Calculated properties

Ag2RbCsSSe (Amm2) by DFT (r2SCAN) (remark: doubtful) => hole mass (harmonic mean over directions) 1.372 m_e